scalar-relativistic LDA gives a pair of neutral F and Ge atoms in vacuum (lowest-energy state found, zero impact parameter, as a function of c.m. collision energy) (remark: not checked against measurements) a distance of closest approach (at 1000 eV) of 0.4128 Å and a distance of closest approach (at 3000 eV) of 0.2691 Å.

RPBE gives B at the Rh(111)/3C-SiC(111) coincidence interface with Si-terminated SiC (Γ = 1/0.75 atoms/nm², 4:3 interface supercell, twisted by 30°, SiC lattice strained 0.7% and 0.7%) (remark: not checked against measurements; an idealized interface, with no sites tried inside the SiC) a segregation energy from an interstitial site in bulk Rh (negative if bound) (most stable site) of -0.29 eV.